Ti segregated at the Σ5 (310)[001] symmetric tilt grain boundary in bcc W, substituting on the most open W site, one solute atom per 0.79 nm² by r²SCAN (remark: this method missed its lab check) -> impurity segregation energy with respect to the substitutional position in bulk W (negative = attractive) 0.09 eV